DFT results

cubic GaFe₃N₄ [P4̄3m] by MACE-MPA-0 (machine-learned potential) -> bulk elastic modulus 62 GPa
monoclinic ZrTi₂Se₆ [C2/m], 2D form, 2 monolayers by r²SCAN+D3(BJ) -> avg. NN distance rNN 2.565 angstrom, thickness between the outermost atoms 9.441 angstrom, average spacing between adjacent layers 6.284 angstrom
hexagonal SrMgZn [P6̄m2], Al replacing Zn (Al_Zn), on 1 of 12 sublattice sites by HISS -> average DOS within approximately ±0.4 eV of the Fermi level 0.621 states/eV per atom
Be2ZnSe3 [Cc], (010) surface, 16.9 Å film by HSE06 hybrid DFT -> calculated smallest valence-to-conduction band gap at the same k-point 3.732 eV